## HfSn2SiO8 (Cmmm), N substituting for O (next to 1 Si), 1 in 16
PBEsol results
unit cell dimension a: 6.526 angstrom
lattice parameter b: 6.563 angstrom
cell length c: 6.214 angstrom
average distance from the dopant site to its nearest neighbor: 1.868 angstrom
ΔV_atom/V_atom: 0.171 %

## hexagonal TaNbC₂(11-20) (P-6m2, hexagonal), 6.1 Å slab
RPBE results
electronic density of states near the Fermi level (within about 0.2 eV): 0.399 states/eV per atom

## SrTe, (001) film, about 13 Å thick, with Sn for the outermost Sr
LAK results
CBM depth below vacuum: 3.82 eV

## hexagonal MgZn₂O₃ (P6₃mc, hexagonal), gallium substituting for zinc (Ga_Zn) (site 2 of 2), 1/12 substitution
PBE results
ΔE_sub: -0.02 eV

## hexagonal TaSSe (P6₃mc, hexagonal), neutral missing tantalum atom (v_Ta), periodic cell with 24 atoms
PBE+D3(BJ) results
electronic density of states near the Fermi level (within about 0.4 eV): 0.551 states/eV per atom

## cubic K₄BrCl₃ (Im-3m, cubic)
PBEsol results
polycrystalline longitudinal elastic wave velocity v_l: 3.715 km/s
v_t (polycrystal): 2.070 km/s
θ_D from the mean sound velocity: 227.9 K

## trigonal InAlNSb(11-20) (P3m1, trigonal), 9.7 Å slab
PET-OMAD-S (machine-learned potential) results
specific surface energy: 0.18 J m-2

## Be4PdZn (F-43m), In substituting for Zn, 1 in 4
SevenNet-0 (machine-learned potential) results
ΔE_sub: 1.04 eV